We ran MEAM (force field) on L10 FePd and found that its E − E(CsCl-type) is -245.5 meV per atom.